Computed values

We ran LDA on a (11-20)-oriented surface of In2GaSbAs2 in P3m1, trigonal (4.4 Å thick film) and found that its calculated Eg^dir is 1.472 eV.